Relaxed structures from a DFT study of Sb on Zn's site in MgZnO2 (Pmc21)

They can include metastable forms and reference structures, such as a clean host or a free molecule. Learned potentials proposed many of the starting structures, and made any amorphous part.

A periodic cell (Mg16O32SbZn15, charge +1), relaxed in r2SCAN:
64
Lattice="-6.5291 5.614 5.1527 -6.5291 5.614 -5.1527 -6.5291 -5.614 5.1527" pbc="T T T"
Mg -6.578 4.588 -2.591
O -8.203 3.73 -1.987
O -4.899 3.785 -2.008
O -9.823 6.522 -1.981
Mg -9.761 0.937 -0.107
Zn -11.427 3.816 -0.082
Mg -6.531 0.977 0.002
Mg -3.265 0.978 0.002
Zn -8.181 3.744 -0.007
Zn -4.899 3.745 -0.019
Mg -9.81 6.588 -0.017
Zn -11.427 9.367 0.013
O -11.426 1.874 0.468
O -8.188 1.855 0.579
O -4.898 1.868 0.58
O -13.046 4.711 0.595
O -9.808 4.712 0.595
O -6.539 4.654 0.612
O -11.427 7.489 0.596
O -13.061 10.339 0.596
Mg -9.749 -1.024 2.562
Mg -6.531 -0.949 2.556
Mg -3.265 -0.949 2.557
Sb -11.431 1.815 2.612
Zn -14.772 1.883 2.555
Zn -8.084 1.884 2.554
Zn -4.899 1.874 2.562
Mg -6.522 4.616 2.57
Mg -13.098 4.734 2.558
Mg -9.755 4.734 2.559
Zn -14.686 7.486 2.565
Zn -11.427 7.498 2.577
O -4.899 -1.876 3.099
O -16.333 6.509 3.088
O -8.124 -1.881 3.166
O -6.505 0.908 3.172
O -4.898 3.741 3.181
O -14.676 3.753 3.152
O -11.426 3.842 3.162
O -8.178 3.753 3.153
O -13.061 6.566 3.191
O -9.793 6.566 3.192
O -13.22 0.837 3.26
O -9.642 0.843 3.255
Mg -6.564 -4.677 5.046
Zn -8.145 -1.87 5.147
Mg -6.516 0.973 5.137
Zn -14.695 3.752 5.141
Zn -8.161 3.752 5.142
Mg -9.739 0.916 5.248
Zn -11.427 3.789 5.214
Mg -13.118 0.914 5.252
O -11.428 1.851 5.626
O -8.137 -3.759 5.732
O -14.723 1.881 5.74
O -8.133 1.88 5.739
O -16.323 4.725 5.749
O -13.07 4.713 5.738
O -9.785 4.713 5.739
O -9.787 -0.958 5.763
Mg -9.803 -0.999 7.722
Zn -14.698 1.874 7.718
Zn -11.427 1.864 7.663
O -13.051 0.896 8.241

A periodic cell (Mg16O32SbZn15, charge +2, atomic moments summing to 0.8 μB), relaxed in r2SCAN with forces of up to 0.20 eV/Å left:
64
Lattice="-6.5291 5.614 5.1527 -6.5291 5.614 -5.1527 -6.5291 -5.614 5.1527" pbc="T T T"
Mg -6.559 4.574 -2.609
O -8.184 3.739 -1.991
O -4.898 3.775 -2
O -9.808 6.515 -1.975
Mg -9.755 0.927 -0.086
Zn -11.427 3.835 -0.077
Mg -6.527 0.976 -0.004
Mg -3.27 0.976 -0.003
Zn -8.171 3.745 -0.012
Zn -4.899 3.742 -0.009
Mg -13.046 6.581 -0.008
Mg -9.81 6.581 -0.008
Zn -11.427 9.355 -0.003
O -11.427 1.857 0.635
O -8.186 1.858 0.579
O -4.899 1.868 0.589
O -13.047 4.694 0.595
O -9.807 4.694 0.595
O -6.539 4.669 0.601
O -11.428 7.484 0.596
O -13.058 10.327 0.589
Mg -9.767 -1.039 2.544
Zn -14.813 1.906 2.535
Zn -8.041 1.907 2.535
Mg -6.537 -0.955 2.56
Mg -3.259 -0.956 2.559
Sb -11.431 1.843 2.642
Zn -4.898 1.866 2.567
Mg -6.518 4.629 2.567
Mg -13.116 4.729 2.552
Mg -9.74 4.731 2.551
Zn -14.686 7.486 2.567
Zn -11.428 7.491 2.575
O -4.898 -1.888 3.117
O -11.427 3.778 3.136
O -16.343 6.526 3.108
O -8.142 -1.873 3.163
O -13.11 0.895 3.192
O -9.745 0.897 3.192
O -6.517 0.902 3.178
O -14.682 3.748 3.154
O -8.175 3.749 3.154
O -4.899 3.735 3.17
O -13.061 6.556 3.184
O -9.794 6.558 3.185
Mg -6.57 -4.687 5.067
Zn -8.154 -1.869 5.142
Zn -14.696 3.744 5.144
Zn -8.159 3.745 5.143
Mg -13.11 0.921 5.242
Mg -9.744 0.92 5.243
Zn -11.428 3.811 5.254
O -11.427 1.867 5.598
O -8.14 -3.756 5.731
O -14.713 1.872 5.736
O -8.142 1.872 5.735
O -16.325 4.713 5.742
O -13.072 4.708 5.738
O -9.785 4.708 5.737
O -9.787 -0.946 5.754
Mg -9.809 -0.986 7.719
Zn -14.698 1.874 7.72
Zn -11.427 1.865 7.655
O -13.041 0.914 8.261

A periodic cell (Mg40O80SbZn39, charge +3), relaxed in r2SCAN with forces of up to 0.17 eV/Å left:
160
Lattice="13.0582 0 0 6.5291 5.614 -10.3053 6.5291 11.228 5.1527" pbc="T T T"
O 8.159 7.457 -9.399
Mg 6.503 4.52 -7.783
Mg 9.818 4.518 -7.784
Zn 11.609 7.546 -7.787
Zn 17.772 7.545 -7.784
Mg 9.873 10.367 -7.764
Mg 19.504 10.369 -7.765
Mg 13.067 4.635 -7.728
Mg 16.31 4.638 -7.725
Zn 14.685 7.473 -7.715
Mg 13.073 10.282 -7.712
Mg 16.305 10.281 -7.71
Sb 8.167 7.475 -7.423
O 6.512 6.5 -7.2
O 9.815 6.496 -7.201
O 21.217 9.394 -7.248
O 13.063 12.157 -7.15
O 13.063 6.504 -7.093
O 16.313 6.508 -7.093
O 11.409 9.361 -7.138
O 14.688 9.35 -7.13
O 17.97 9.36 -7.137
O 16.314 12.157 -7.149
O 19.587 12.173 -7.105
O 22.849 12.172 -7.105
O 8.159 7.495 -5.355
Zn 8.159 3.704 -5.151
Zn 14.687 3.745 -5.157
Mg 13.066 12.201 -5.166
Mg 16.314 12.2 -5.164
Zn 14.692 14.947 -5.205
Zn 17.966 14.979 -5.173
Zn 24.469 14.98 -5.169
Zn 4.873 3.718 -5.127
Zn 11.445 3.716 -5.126
Mg 6.434 6.503 -5.102
Mg 9.886 6.502 -5.104
Mg 13.08 6.556 -5.119
Mg 16.298 6.558 -5.118
Zn 11.465 9.365 -5.139
Zn 14.687 9.364 -5.136
Zn 17.92 9.366 -5.137
Mg 19.574 12.223 -5.134
Mg 22.866 12.222 -5.134
Zn 21.218 14.977 -5.14
Zn 8.16 9.489 -5.018
O 11.434 7.48 -4.568
O 14.688 7.489 -4.553
O 17.945 7.481 -4.567
O 9.809 10.312 -4.558
O 16.321 10.327 -4.552
O 19.572 10.315 -4.556
O 11.444 13.107 -4.559
O 14.69 13.1 -4.558
O 17.937 13.107 -4.558
O 21.221 13.089 -4.556
O 13.073 15.919 -4.565
O 16.308 15.919 -4.565
O 6.536 4.678 -4.546
O 9.784 4.678 -4.546
O 13.059 4.688 -4.532
O 16.317 4.689 -4.533
O 13.059 10.329 -4.55
O 19.579 15.929 -4.54
O 22.856 15.93 -4.538
Zn 4.892 1.856 -2.565
Zn 8.163 1.86 -2.569
Zn 11.434 1.854 -2.567
Zn 14.692 1.857 -2.612
Mg 6.526 4.617 -2.573
Mg 9.794 4.617 -2.574
Mg 13.065 4.638 -2.57
Mg 16.314 4.641 -2.57
Zn 11.467 7.491 -2.564
Zn 14.688 7.494 -2.567
Zn 17.919 7.494 -2.562
Mg 9.823 10.288 -2.563
Mg 13.066 10.285 -2.567
Mg 16.314 10.284 -2.569
Mg 19.56 10.288 -2.562
Zn 11.43 13.087 -2.569
Zn 14.694 13.074 -2.571
Zn 17.963 13.085 -2.569
Zn 21.227 13.099 -2.568
Zn 8.165 7.48 -2.124
O 4.888 3.744 -1.984
O 8.16 3.747 -1.972
O 11.432 3.743 -1.986
O 6.52 6.515 -2.003
O 9.806 6.513 -2.002
O 13.065 6.512 -1.977
O 16.316 6.516 -1.978
O 8.162 9.378 -2.039
O 11.433 9.36 -1.993
O 14.69 9.367 -1.987
O 17.948 9.362 -1.992
O 9.798 12.146 -1.978
O 19.593 12.146 -1.978
O 13.06 12.155 -1.962
O 16.328 12.155 -1.964
O 11.408 14.975 -1.962
O 14.689 14.995 -1.986
O 17.971 14.972 -1.962
O 21.218 14.973 -1.98
O 14.69 3.718 -1.941
Mg 3.29 0.933 0.016
Mg 6.542 0.944 -0.017
Mg 9.779 0.944 -0.015
Mg 13.031 0.932 0.015
Zn 4.908 3.744 -0.017
Zn 8.164 3.735 0.011
Zn 11.412 3.745 -0.02
Zn 14.691 3.841 -0.01
Mg 6.488 6.537 0.02
Mg 9.834 6.537 0.022
Mg 13.065 6.589 -0.012
Mg 16.316 6.591 -0.013
Zn 8.161 9.411 0.04
Zn 11.439 9.361 0.007
Zn 14.693 9.359 0.004
Zn 17.943 9.361 0.009
Mg 9.8 12.191 -0.01
Mg 13.059 12.175 0.012
Mg 16.324 12.176 0.011
Mg 19.584 12.19 -0.011
O 8.161 7.468 0.477
O 4.897 1.859 0.589
O 8.161 1.854 0.61
O 11.425 1.859 0.59
O 3.271 4.698 0.599
O 6.524 4.678 0.621
O 9.8 4.679 0.624
O 13.051 4.696 0.597
O 11.434 7.473 0.588
O 14.69 7.469 0.598
O 17.947 7.473 0.589
O 9.799 10.318 0.594
O 13.061 10.303 0.602
O 16.321 10.305 0.604
O 19.582 10.318 0.595
O 11.425 13.078 0.605
O 14.691 13.078 0.597
O 17.959 13.076 0.604
O 21.22 13.086 0.578
Zn 8.159 7.485 2.52
Zn 4.901 7.514 2.581
Zn 11.418 7.512 2.58
Zn 14.69 7.518 2.584
Mg 9.796 10.291 2.573
Mg 13.063 10.278 2.571
Mg 16.316 10.279 2.572
Mg 19.584 10.291 2.574
O 8.161 9.36 3.116
O 11.422 9.385 3.156
O 14.69 9.382 3.18
O 17.956 9.386 3.158
O 13.054 12.148 3.178
O 16.328 12.148 3.18
O 9.77 12.158 3.223
O 19.612 12.158 3.222

A periodic cell (Mg40O80SbZn39, charge +1), relaxed in r2SCAN:
160
Lattice="13.0582 0 0 6.5291 5.614 -10.3053 6.5291 11.228 5.1527" pbc="T T T"
Mg 6.483 4.57 -7.732
Mg 9.835 4.574 -7.734
Mg 13.065 4.648 -7.733
Mg 16.313 4.648 -7.732
Sb 8.157 7.446 -7.673
Zn 11.517 7.502 -7.741
Zn 14.689 7.494 -7.734
Zn 17.862 7.5 -7.737
Mg 13.065 10.286 -7.732
Mg 16.315 10.286 -7.731
Mg 9.841 10.354 -7.729
Mg 19.54 10.353 -7.728
O 13.084 6.521 -7.122
O 16.293 6.52 -7.12
O 11.422 9.371 -7.145
O 14.69 9.373 -7.144
O 17.958 9.37 -7.144
O 21.221 9.474 -7.116
O 13.06 12.15 -7.125
O 16.315 12.151 -7.127
O 19.574 12.189 -7.115
O 22.861 12.19 -7.115
O 6.368 6.444 -7.043
O 9.946 6.451 -7.049
Zn 4.878 3.726 -5.153
Zn 11.441 3.729 -5.155
Zn 14.692 3.747 -5.167
Mg 13.07 6.568 -5.152
Mg 13.062 12.195 -5.153
Mg 16.316 12.196 -5.153
Zn 14.686 14.98 -5.167
Zn 17.952 14.977 -5.163
Zn 21.215 14.979 -5.151
Zn 24.477 14.978 -5.161
Zn 8.158 3.729 -5.135
Mg 16.308 6.569 -5.15
Zn 8.158 9.395 -5.057
Zn 11.439 9.361 -5.144
Zn 14.687 9.361 -5.149
Zn 17.937 9.362 -5.143
Mg 19.581 12.204 -5.143
Mg 22.854 12.203 -5.143
Mg 6.468 6.522 -5.047
Mg 9.85 6.524 -5.05
O 13.059 4.698 -4.558
O 16.321 4.699 -4.555
O 8.159 7.455 -4.642
O 14.689 7.483 -4.56
O 9.804 10.317 -4.552
O 13.06 10.321 -4.553
O 16.316 10.322 -4.554
O 19.572 10.318 -4.551
O 11.432 13.1 -4.566
O 14.689 13.108 -4.559
O 17.946 13.101 -4.565
O 21.218 13.096 -4.562
O 19.578 15.931 -4.553
O 22.853 15.931 -4.551
O 6.519 4.653 -4.522
O 9.8 4.654 -4.524
O 11.451 7.487 -4.548
O 17.927 7.488 -4.546
O 13.06 15.942 -4.54
O 16.314 15.942 -4.542
Zn 4.909 1.865 -2.601
Zn 8.165 1.861 -2.574
Zn 11.421 1.865 -2.603
Zn 14.692 1.864 -2.612
Mg 6.526 4.627 -2.554
Mg 9.797 4.628 -2.556
Mg 13.053 4.657 -2.594
Mg 16.327 4.658 -2.591
Zn 8.158 7.46 -2.597
Zn 11.448 7.486 -2.557
Zn 14.686 7.486 -2.574
Zn 17.93 7.486 -2.556
Mg 9.804 10.261 -2.573
Mg 13.065 10.271 -2.579
Mg 16.316 10.271 -2.579
Mg 19.577 10.263 -2.572
Zn 11.418 13.061 -2.578
Zn 14.694 13.091 -2.569
Zn 17.965 13.065 -2.576
Zn 21.222 13.09 -2.57
O 4.884 3.739 -1.982
O 8.162 3.74 -1.974
O 11.439 3.739 -1.982
O 14.69 3.75 -2.017
O 6.525 6.521 -2.005
O 9.794 6.522 -2.006
O 13.065 6.519 -1.966
O 16.311 6.521 -1.966
O 8.161 9.338 -2.038
O 11.436 9.364 -1.989
O 14.691 9.363 -1.985
O 17.945 9.365 -1.989
O 9.788 12.124 -1.983
O 13.065 12.142 -1.976
O 16.32 12.141 -1.975
O 19.595 12.127 -1.984
O 11.391 14.938 -1.986
O 17.984 14.942 -1.987
O 14.689 14.994 -1.981
O 21.218 14.972 -1.997
Mg 3.306 0.929 -0.085
Mg 13.018 0.929 -0.083
Zn 14.692 3.815 -0.063
Mg 6.534 0.957 -0.006
Mg 9.791 0.957 -0.005
Zn 4.897 3.749 -0.001
Zn 8.165 3.744 0.009
Zn 11.43 3.748 -0.001
Mg 6.527 6.568 -0.019
Mg 9.797 6.568 -0.019
Mg 13.061 6.579 0
Mg 16.321 6.581 0
Zn 8.166 9.342 -0.036
Zn 11.437 9.36 0
Zn 14.696 9.36 0.006
Zn 17.953 9.36 0.001
Mg 9.792 12.175 -0.014
Mg 13.062 12.176 -0.005
Mg 16.324 12.176 -0.004
Mg 19.593 12.176 -0.015
O 1.634 1.866 0.498
O 4.886 1.859 0.589
O 8.162 1.862 0.587
O 11.439 1.859 0.591
O 3.259 4.698 0.614
O 6.526 4.697 0.598
O 9.802 4.698 0.599
O 13.066 4.697 0.615
O 8.162 7.465 0.567
O 11.424 7.472 0.58
O 14.691 7.475 0.597
O 17.959 7.472 0.581
O 9.788 10.297 0.57
O 13.062 10.308 0.605
O 16.327 10.308 0.606
O 19.601 10.298 0.57
O 11.425 13.074 0.574
O 14.692 13.076 0.589
O 17.96 13.076 0.573
O 21.222 13.09 0.563
Mg 6.536 10.259 2.536
Mg 9.787 10.258 2.536
Zn 4.914 7.504 2.574
Zn 8.156 7.483 2.561
Zn 11.405 7.502 2.571
Zn 14.688 7.509 2.587
Mg 13.055 10.277 2.575
Mg 16.325 10.277 2.576
O 9.796 12.134 3.126
O 19.589 12.133 3.127
O 8.161 9.366 3.153
O 11.416 9.38 3.157
O 14.69 9.386 3.169
O 17.964 9.382 3.159
O 13.057 12.148 3.18
O 16.329 12.149 3.18

A periodic cell (Mg40O80SbZn39, charge +2, atomic moments summing to 0.8 μB), relaxed in r2SCAN with forces of up to 0.12 eV/Å left:
160
Lattice="13.0582 0 0 6.5291 5.614 -10.3053 6.5291 11.228 5.1527" pbc="T T T"
Zn 11.561 7.532 -7.754
Zn 17.818 7.528 -7.753
Mg 6.497 4.55 -7.743
Mg 9.823 4.553 -7.744
Mg 13.068 4.644 -7.742
Mg 16.309 4.645 -7.741
Zn 14.688 7.492 -7.73
Mg 13.071 10.297 -7.732
Mg 16.307 10.296 -7.73
Mg 9.859 10.366 -7.732
Mg 19.518 10.367 -7.73
Sb 8.162 7.474 -7.608
O 6.47 6.495 -7.094
O 9.849 6.498 -7.094
O 13.073 6.513 -7.114
O 16.304 6.514 -7.112
O 11.423 9.374 -7.145
O 14.688 9.368 -7.144
O 17.955 9.372 -7.145
O 21.218 9.427 -7.146
O 13.061 12.16 -7.132
O 16.316 12.159 -7.132
O 19.58 12.192 -7.113
O 22.857 12.192 -7.113
Zn 14.694 3.746 -5.167
Mg 13.067 12.2 -5.157
Mg 16.312 12.199 -5.157
Zn 14.686 14.975 -5.177
Zn 17.951 14.981 -5.17
Zn 21.214 14.988 -5.156
Zn 24.475 14.982 -5.169
Zn 4.875 3.724 -5.145
Zn 8.161 3.72 -5.13
Zn 11.449 3.724 -5.144
Mg 13.077 6.562 -5.14
Mg 16.301 6.563 -5.138
Zn 11.455 9.368 -5.141
Zn 14.688 9.367 -5.147
Zn 17.929 9.367 -5.141
Mg 19.576 12.224 -5.14
Mg 22.862 12.221 -5.14
Mg 6.473 6.53 -5.031
Mg 9.848 6.531 -5.032
Zn 8.16 9.418 -4.994
O 8.16 7.469 -4.682
O 11.453 7.486 -4.565
O 14.688 7.488 -4.56
O 17.927 7.486 -4.565
O 9.812 10.328 -4.564
O 13.063 10.328 -4.55
O 16.317 10.325 -4.552
O 19.568 10.33 -4.563
O 11.442 13.111 -4.564
O 14.69 13.113 -4.556
O 17.937 13.111 -4.563
O 21.22 13.104 -4.567
O 19.574 15.936 -4.556
O 22.855 15.938 -4.556
O 6.521 4.663 -4.537
O 9.802 4.662 -4.537
O 13.065 4.693 -4.549
O 16.319 4.694 -4.547
O 13.063 15.942 -4.538
O 16.309 15.943 -4.539
Zn 4.903 1.864 -2.596
Zn 8.165 1.859 -2.574
Zn 11.429 1.863 -2.597
Zn 14.692 1.858 -2.623
Mg 6.523 4.622 -2.563
Mg 9.799 4.622 -2.563
Mg 13.061 4.649 -2.588
Mg 16.319 4.651 -2.585
Zn 8.16 7.467 -2.589
Zn 11.456 7.489 -2.563
Zn 14.687 7.491 -2.572
Zn 17.925 7.489 -2.564
Mg 9.813 10.277 -2.574
Mg 13.069 10.279 -2.575
Mg 16.314 10.279 -2.576
Mg 19.568 10.279 -2.574
Zn 11.427 13.079 -2.576
Zn 14.696 13.088 -2.569
Zn 17.964 13.08 -2.574
Zn 21.226 13.098 -2.577
O 8.161 9.353 -2.059
O 4.88 3.74 -1.98
O 8.161 3.742 -1.981
O 11.442 3.74 -1.982
O 14.69 3.729 -1.979
O 6.526 6.521 -2.029
O 9.796 6.522 -2.03
O 13.066 6.513 -1.969
O 16.312 6.516 -1.97
O 11.437 9.365 -1.999
O 14.691 9.365 -1.986
O 17.946 9.365 -1.999
O 9.794 12.14 -1.987
O 19.595 12.142 -1.987
O 13.063 12.151 -1.972
O 16.326 12.15 -1.972
O 11.396 14.964 -1.978
O 14.69 14.995 -1.975
O 17.981 14.965 -1.977
O 21.218 14.976 -1.993
Mg 3.313 0.925 -0.056
Mg 13.007 0.923 -0.056
Mg 6.537 0.959 -0.013
Mg 9.784 0.96 -0.012
Zn 4.9 3.752 -0.004
Zn 8.163 3.753 0.004
Zn 11.418 3.751 -0.007
Zn 14.686 3.851 -0.044
Mg 6.53 6.569 -0.035
Mg 9.793 6.57 -0.035
Mg 13.056 6.588 -0.003
Mg 16.324 6.589 -0.003
Zn 8.165 9.349 -0.044
Zn 11.435 9.36 -0.005
Zn 14.694 9.359 0.004
Zn 17.953 9.36 -0.005
Mg 9.795 12.177 -0.019
Mg 13.062 12.174 -0.001
Mg 16.326 12.175 0
Mg 19.593 12.177 -0.02
O 8.161 7.471 0.55
O 4.886 1.861 0.597
O 8.161 1.87 0.594
O 11.436 1.861 0.598
O 3.258 4.698 0.618
O 6.522 4.702 0.598
O 9.8 4.704 0.599
O 13.059 4.698 0.62
O 11.416 7.47 0.574
O 14.69 7.471 0.593
O 17.965 7.471 0.575
O 9.786 10.301 0.566
O 13.058 10.304 0.6
O 16.328 10.305 0.601
O 19.6 10.302 0.566
O 11.424 13.074 0.579
O 14.694 13.075 0.592
O 17.964 13.074 0.58
O 21.223 13.089 0.562
O 1.631 1.851 0.682
Zn 8.158 7.492 2.546
Mg 6.537 10.27 2.535
Mg 9.785 10.27 2.535
Zn 4.916 7.512 2.566
Zn 11.405 7.509 2.565
Zn 14.69 7.518 2.58
Mg 13.055 10.279 2.57
Mg 16.324 10.281 2.571
O 8.161 9.372 3.147
O 11.413 9.386 3.153
O 14.69 9.389 3.165
O 17.966 9.388 3.154
O 9.783 12.144 3.16
O 19.601 12.143 3.161
O 13.052 12.151 3.177
O 16.334 12.152 3.177

A periodic cell (Mg16O32SbZn15, charge +3), relaxed in r2SCAN with forces of up to 0.32 eV/Å left:
64
Lattice="-6.5291 5.614 5.1527 -6.5291 5.614 -5.1527 -6.5291 -5.614 5.1527" pbc="T T T"
Mg -6.544 4.57 -2.623
Mg -9.778 4.674 -2.586
O -8.169 3.77 -1.983
O -4.893 3.807 -1.983
O -9.793 6.525 -1.957
Mg -9.748 0.944 -0.074
Zn -11.421 3.892 -0.082
Mg -6.521 0.993 -0.002
Mg -3.265 0.994 -0.002
Zn -4.893 3.745 0.007
Zn -8.161 3.757 -0.009
Mg -13.037 6.601 0.01
Mg -9.806 6.601 0.01
Zn -11.423 9.363 -0.009
O -8.184 1.873 0.584
O -4.893 1.874 0.604
O -13.041 4.702 0.598
O -9.802 4.702 0.6
O -6.535 4.683 0.609
O -11.422 7.503 0.607
O -13.049 10.348 0.586
O -11.422 1.857 0.79
Mg -9.77 -1.043 2.529
Zn -14.866 1.955 2.514
Zn -7.98 1.954 2.514
Mg -13.128 4.76 2.547
Mg -9.715 4.759 2.548
Mg -6.536 -0.941 2.567
Zn -4.893 1.875 2.579
Mg -6.509 4.651 2.58
Zn -14.669 7.513 2.577
Zn -11.419 7.527 2.582
Sb -11.419 1.866 2.721
O -4.892 -1.888 3.117
O -11.422 3.734 3.12
O -16.344 6.56 3.112
O -8.144 -1.844 3.169
O -13.021 0.942 3.176
O -9.82 0.944 3.175
O -6.522 0.911 3.195
O -4.892 3.747 3.17
O -14.668 3.763 3.162
O -8.174 3.763 3.162
O -13.045 6.574 3.188
O -9.794 6.574 3.188
Mg -6.566 -4.67 5.078
Zn -8.155 -1.857 5.142
Zn -14.699 3.758 5.152
Zn -8.149 3.759 5.152
Mg -13.121 0.926 5.264
Mg -9.72 0.926 5.264
Zn -11.423 3.846 5.321
O -11.421 1.885 5.453
O -8.13 -3.742 5.738
O -14.706 1.888 5.743
O -8.136 1.889 5.744
O -16.326 4.735 5.738
O -13.071 4.723 5.741
O -9.776 4.724 5.741
O -9.78 -0.931 5.762
Zn -11.42 1.872 7.645
Mg -9.805 -0.963 7.732
Zn -14.7 1.898 7.729
O -13.025 0.946 8.265

A periodic cell (Mg16O32SbZn15, charge +2, atomic moments summing to 0.8 μB), relaxed in r2SCAN with forces of up to 0.16 eV/Å left:
64
Lattice="-6.5291 5.614 5.1527 -6.5291 5.614 -5.1527 -6.5291 -5.614 5.1527" pbc="T T T"
Mg -6.557 4.557 -2.601
Mg -9.782 4.673 -2.548
O -8.184 3.734 -1.967
O -4.896 3.774 -1.968
O -9.811 6.53 -1.943
Mg -9.761 0.932 0.015
Mg -6.524 0.969 0.019
Mg -3.268 0.969 0.02
Zn -8.161 3.744 0.008
Zn -4.896 3.739 0.02
Zn -11.425 3.817 0.015
Mg -13.039 6.594 0.019
Mg -9.81 6.593 0.021
Zn -11.425 9.35 0.01
O -8.166 1.864 0.596
O -4.896 1.862 0.606
O -13.059 4.708 0.602
O -9.79 4.707 0.602
O -6.53 4.672 0.645
O -11.425 7.489 0.634
O -13.06 10.307 0.601
O -11.425 1.871 0.696
Zn -8.04 1.908 2.55
Mg -9.764 -1.055 2.552
Mg -6.539 -0.941 2.606
Zn -14.811 1.908 2.55
Zn -4.896 1.869 2.583
Mg -16.33 4.631 2.611
Mg -6.519 4.631 2.611
Mg -13.11 4.732 2.557
Mg -9.74 4.733 2.556
Zn -14.68 7.487 2.594
Zn -11.424 7.487 2.611
Sb -11.43 1.844 2.861
O -11.425 3.829 3.144
O -8.137 -1.879 3.186
O -4.896 -1.876 3.158
O -13.163 0.855 3.178
O -9.69 0.858 3.179
O -6.511 0.917 3.209
O -4.895 3.739 3.189
O -14.669 3.75 3.178
O -8.18 3.751 3.177
O -16.341 6.532 3.171
O -13.062 6.554 3.209
O -9.786 6.554 3.21
O -11.423 1.863 5.102
Mg -6.561 -4.681 5.168
Zn -8.159 -1.87 5.161
Mg -13.144 0.891 5.213
Mg -9.703 0.89 5.215
Zn -14.685 3.743 5.162
Zn -8.166 3.745 5.162
Zn -11.425 3.85 5.258
O -8.155 -3.749 5.749
O -9.789 -0.943 5.798
O -14.699 1.871 5.767
O -8.149 1.872 5.767
O -16.319 4.692 5.754
O -13.067 4.703 5.784
O -9.784 4.704 5.784
Zn -14.699 1.873 7.747
Zn -11.425 1.872 7.958
O -13.038 0.917 8.323

A periodic cell (Mg16O32SbZn15, charge +3), relaxed in HSE06 with forces of up to 0.30 eV/Å left:
64
Lattice="-6.5291 5.614 5.1527 -6.5291 5.614 -5.1527 -6.5291 -5.614 5.1527" pbc="T T T"
Mg -6.541 4.529 -2.617
Mg -9.78 4.669 -2.547
O -8.173 3.75 -1.967
O -4.896 3.773 -1.951
O -9.797 6.524 -1.94
Mg -6.518 0.966 0.01
Mg -3.273 0.965 0.01
Zn -8.146 3.741 0.005
Zn -4.896 3.726 0.039
Zn -11.425 3.873 0.035
Mg -13.048 6.598 0.027
Mg -9.802 6.598 0.027
Zn -11.425 9.33 -0.005
Mg -13.109 0.915 0.068
Mg -9.742 0.916 0.069
O -8.154 1.865 0.601
O -4.896 1.852 0.614
O -13.072 4.702 0.595
O -9.779 4.702 0.596
O -6.526 4.692 0.642
O -11.425 7.478 0.632
O -13.06 10.286 0.597
O -11.427 1.846 0.901
Mg -9.78 -1.086 2.535
Zn -14.856 1.94 2.532
Zn -7.993 1.94 2.532
Mg -13.138 4.744 2.539
Mg -9.713 4.742 2.539
Mg -6.541 -0.945 2.605
Zn -4.896 1.864 2.589
Mg -16.336 4.649 2.618
Mg -6.514 4.649 2.618
Zn -14.688 7.494 2.606
Zn -11.425 7.493 2.606
Sb -11.417 1.86 2.875
O -11.426 3.764 3.046
O -13.061 0.896 3.087
O -9.784 0.893 3.087
O -8.148 -1.865 3.186
O -4.896 -1.875 3.193
O -6.523 0.91 3.213
O -4.895 3.736 3.179
O -14.669 3.751 3.181
O -8.18 3.751 3.181
O -16.344 6.542 3.227
O -9.788 6.55 3.199
O -13.063 6.551 3.199
O -11.427 1.877 4.94
Zn -8.176 -1.872 5.158
Mg -13.15 0.885 5.181
Mg -9.702 0.886 5.18
Zn -14.685 3.733 5.166
Zn -8.165 3.732 5.165
Zn -11.425 3.866 5.253
O -16.32 4.672 5.75
O -8.167 -3.748 5.754
O -9.795 -0.921 5.795
O -14.677 1.861 5.77
O -8.173 1.861 5.771
O -13.055 4.69 5.772
O -9.794 4.69 5.773
Zn -14.691 1.88 7.758
Zn -11.425 1.871 8.07
O -13.035 0.928 8.378

A periodic cell (Mg16O32SbZn15, charge +2, net moment 1 μB), relaxed in HSE06 with forces of up to 0.16 eV/Å left:
64
Lattice="-6.5291 5.614 5.1527 -6.5291 5.614 -5.1527 -6.5291 -5.614 5.1527" pbc="T T T"
Mg -6.556 4.568 -2.61
O -8.184 3.746 -1.991
O -4.899 3.774 -1.996
O -9.804 6.52 -1.975
Mg -9.749 0.921 -0.081
Zn -11.428 3.845 -0.079
Mg -6.527 0.972 -0.006
Mg -3.27 0.972 -0.006
Zn -8.171 3.741 -0.014
Zn -4.899 3.735 -0.007
Mg -13.047 6.582 -0.006
Mg -9.808 6.582 -0.006
Zn -11.427 9.349 -0.01
O -8.185 1.856 0.581
O -4.899 1.862 0.588
O -13.05 4.694 0.592
O -9.806 4.693 0.592
O -6.54 4.667 0.6
O -11.427 7.482 0.594
O -13.057 10.322 0.589
O -11.427 1.855 0.651
Mg -9.77 -1.047 2.543
Zn -14.81 1.91 2.534
Zn -8.044 1.91 2.534
Mg -13.124 4.739 2.547
Mg -9.731 4.74 2.547
Mg -6.535 -0.952 2.559
Mg -3.262 -0.952 2.559
Sb -11.43 1.848 2.646
Zn -4.898 1.865 2.566
Mg -6.516 4.634 2.569
Zn -14.69 7.494 2.564
Zn -11.427 7.496 2.572
O -4.898 -1.888 3.121
O -11.427 3.782 3.127
O -16.341 6.53 3.117
O -8.141 -1.868 3.161
O -13.099 0.896 3.187
O -9.757 0.896 3.186
O -6.522 0.905 3.177
O -4.898 3.735 3.166
O -14.682 3.751 3.153
O -8.174 3.751 3.153
O -13.063 6.562 3.18
O -9.792 6.563 3.181
Mg -6.577 -4.693 5.072
Zn -8.155 -1.874 5.139
Zn -14.696 3.744 5.141
Zn -8.159 3.744 5.142
Mg -13.108 0.919 5.246
Mg -9.747 0.918 5.246
Zn -11.428 3.797 5.26
O -11.427 1.861 5.611
O -8.142 -3.758 5.733
O -14.709 1.871 5.734
O -8.146 1.871 5.734
O -16.327 4.709 5.742
O -13.068 4.704 5.735
O -9.787 4.704 5.735
O -9.786 -0.947 5.753
Mg -9.81 -0.979 7.721
Zn -14.694 1.88 7.717
Zn -11.427 1.862 7.662
O -13.043 0.916 8.27
